formula & space group & case & theory & remark & result \\
\hline
amorphous oxide with a metal composition of In:Ga:Zn = 1:1:4 & - & Ga atom (neighbours O at 1.82, 1.84 and 1.92 Å; nearest metal Zn at 2.62 Å; 2.21 Å from the defect) with the most spin in its sphere at an O vacancy holding one H (charge 0; as H on metal; the missing O was bonded to 2 Ga and 2 Zn; nearest metals Zn at 1.4 Å, Ga at 1.9 Å, Ga at 2.3 Å, Zn at 2.6 Å and Zn at 3.0 Å) & r²SCAN & a learned potential made the glass; this form is never the stable one in HSE06 & atomic s spin population ρ$_s$ in the PAW sphere 0.062 electrons; on-site p spin magnetisation within the PAW radius 0.085 electrons; atomic d spin population ρ$_d$ within the PAW radius 0.014 electrons \\
diamond cubic silicon & Fd-3m & $\mathrm{V_{Si}}$–$\mathrm{In_{Si}}$ center, charge -2, spin 1/2, about C2h symmetry, nucleus: Si with 3 Si at 2.34 to 2.39 Å and 1 In at 2.83 Å, with the most spin, mean of 4 alike & DD-PBE0 on HSE06 geometries & the isotropic part lacks core polarization & A$_{iso}$(²⁹Si) -149 MHz; anisotropic ²⁹Si hyperfine constant b (A∥ = a + 2b) -15.6 MHz \\
the reaction cyclo[CH(SiCl)CHCHCHCH]* → cyclo[CH(Si)CHCHCHCH]* + Cl* on Ni/Si-terminated NiSi(010) (axes b < a < c) & - & - & RPBE//rev-vdW-DF2 & - & transition-state energy relative to the adsorbed reactant 0.54 eV \\
cubic diamond (carbon) & - & point defect $\mathrm{Ni_{C}}$ & HSE & - & nearest-neighbour Ni–C distance, charge state +1 1.75 Å; magnitude of the Ni displacement from its lattice site for defect charge +1 0.09 Å; nearest-neighbour Ni–C distance, charge state 0 1.70 Å; magnitude of the Ni displacement from its lattice site for defect charge 0 0.23 Å; nearest-neighbour Ni–C distance, charge state -1 1.76 Å; magnitude of the Ni displacement from its lattice site for defect charge -1 0.01 Å \\
SiH$_3$Br on the silicon-terminated (021) surface of C49-phase TiSi$_2$ (lattice parameters a < c < b) & - & - & rev-vdW-DF2 & this method missed its lab check; some starts fell apart, so it may be short-lived & adsorption energy E$_{ads}$ (negative = bound) -0.34 eV; formation energy relative to SiH$_4$(g), HBr(g) and H$_2$(g) -1.08 eV \\
loss of one H atom from adsorbed CHNH to the Ru(10-11) surface, leaving CNH* and H* & - & - & harmonic transition-state theory on optB88-vdW//rev-vdW-DF2 & the same calculation in rev-vdW-DF2 missed its lab check on barriers & log10(k$_1$/s⁻¹), forward step, T = 200 °C 6.0; log10(k$_1$/s⁻¹), forward step, T = 300 °C 7.3; log10(k$_1$/s⁻¹), forward step, T = 400 °C 8.2; 300 °C reverse rate constant per site at unit coverages, log10(k/s⁻¹) 6.1 \\
Si(OEt)4 adsorbed on bare Si0.5Ge0.5(100), with buckled dimers (p(2×2)) & - & coverage 0.82 × 10¹⁴ cm⁻², molecular state & r2SCAN+rVV10 & one random arrangement of the alloy & net QTAIM charge of the adsorbate -0.14 e; adsorption-induced vacuum level shift -1.09 eV \\
wurtzite zinc(II) oxide & - & Li diffusing interstitially, path: the lowest for long-range travel along one line, charge +1 & r²SCAN & a rival form or path lies close; not checked against measurements & migration volume ΔV$_m$ = ∂E$_m$/∂P 1.1 Å^3; ∂E$_m$/∂ε$_{biax}$ in the (001) plane, tensile strain positive -50 meV/%; strain derivative of the migration barrier for uniaxial stress along [100] (tensile strain positive) -13 meV/% \\
amorphous oxide with a metal composition of In:Ga:Zn = 1:3:6 & - & O atom (bonded to 4 Zn; 3.12 Å from the defect) at interstitial H (charge -1; as H on metal; nearest metals Zn at 1.6 Å, Zn at 1.7 Å, Ga at 2.3 Å, Zn at 2.9 Å and Zn at 3.0 Å) & LAK on r2SCAN geometries & such values missed their lab check; a learned potential made the glass; usually not the lowest form at this charge & nuclear quadrupole coupling constant C_Q of ¹⁷O 2.23 MHz \\
a-SiO$_2$ (4.1 Si-CH$_3$/nm²) & - & C atom (in a molecule with no bond to the surface; bonded to 3 H and C) of intact adsorbed BuPO3H2, adsorbed at a surface density of 0.69 × 10¹⁴ per cm² & PBEsol ΔSCF on r2SCAN+rVV10 geometries & not checked against measurements; one small patch, and a learned potential made the glass & core-level C 1s binding-energy shift (relative to C bonded to 3 H and C in gaseous BuPO3H2) -1.08 eV \\
a-In-Ga-Zn-O (In:Ga:Zn = 1:1:2) containing an H_i defect & - & defect charge -1, H bridging two In at 1.78 and 1.94 Å, H to nearest O 2.41 Å & r²SCAN & a learned potential made the glass; this method's wavenumbers just missed their lab check & highest harmonic wavenumber of H 1812 cm-1; net charge on H by Bader partitioning -0.44 e \\
ordered Hf$_{0.5}$Zr$_{0.5}$O$_2$ & Pc & point defect $\mathrm{Ti_{Hf}}$, polar orthorhombic phase, Hf and Zr in alternate (001) planes, charge -1, spin 1/2, about C1 symmetry, nucleus: O with 1 Hf at 2.01 Å, 1 Zr at 2.11 Å and 1 Ti at 2.13 Å, 2.13 Å from the atom with the most spin & PBEsol on HSE06 geometries & - & ¹⁷O Fermi contact term 1.57 MHz; ¹⁷O dipolar hyperfine coupling T (A∥ = a$_{iso}$ + 2T) -1.44 MHz; ¹⁷O quadrupolar coupling constant C$_Q$ 1.54 MHz; ∫(ρ↑ − ρ↓) dV over the atom's Voronoi cell 0.015 electrons \\